With r2SCAN+rVV10 on rescaled rev-vdW-DF2 geometries, we obtain for As-doped Nb(110) (one substitutional dopant, site 2.2 Å below the surface) (remark: the same calculation in rev-vdW-DF2 missed its lab check on pure metals) an energy change on replacing one niobium atom with arsenic drawn from gaseous AsH₃ less 3/2 H₂, the removed atom going to solid niobium of -1.43 eV and a solute segregation energy (zero at the corresponding site 4.6 Å deep, negative where this site is more stable) of 0.54 eV.
With r2SCAN+rVV10, we obtain for the clean Ir(111) surface after uptake of 11.8 Br atoms/nm² (0.76 nm² supercell) (remark: a rebuilt layer, which a real surface needn't reach) a mean net atomic charge (Bader) before modification, surface Ir that gains 1 added Br neighbours of -0.07 e, a Q_Bader (mean, after modification) of surface Ir bonded to 1 added Br of 0.09 e, an average initial length of the Ir–Ir back bonds left unbroken by the modification, for surface Ir atoms that bond to 1 added Br of 2.698 Å and a mean d(Ir–Ir) of intact back bonds, post-modification, surface Ir with 1 added Br of 2.694 Å.
Calculations on Al segregant at the Ti-terminated Rh(111)/TiN(111) coincidence interface (solute coverage 1 atom per 1.00 nm², 16:13 coincidence cell, 13.9° rotation, TiN strained -0.4% and -0.4%) with r2SCAN meta-GGA (remark: this method missed its lab check; an idealized interface, with no sites tried inside the TiN; the conductor would break within itself first) yield a Rice-Wang change in work of separation per solute atom, solute on the Rh fracture surface (negative if embrittling) of -0.33 eV and a ΔW_sep (solute on the Rh fracture surface) of -0.05 J/m2.
With HSE06 ΔSCF on r2SCAN+rVV10 geometries, we obtain for a C atom (bonded to 3 H and N; one of 8 alike) of intact adsorbed Hf(NMe2)4 on bare MgO(100) surface (adsorbed at a surface density of 0.71 × 10¹⁴ per cm²) (remark: not checked against measurements) a C 1s binding energy shift relative to C bonded to 3 H and one N in gas-phase TDMAH of -0.84 eV.